Simulation summary

## calcium vanadium oxide Ca2VO3 [P-3m1, trigonal]
r2SCAN+U results
density: 4.03 g/cm³
energy above competing phases: 27 meV/atom

## calcium iron nitride CaFeN [P4_2/mmc, tetragonal]
GGA-PBEsol results
density: 4.12 g/cm³
energy above competing phases: 73 meV/atom
states at Fermi level: 0.63 per eV per atom

## Na2CoAlO4 [R-3m], (01-18) surface, no spin
r²SCAN results
surface energy: 1.00 J/m²

## Mn2Co3Ir intermetallic [P-3m1, trigonal]
r²SCAN results
bulk modulus: 203 GPa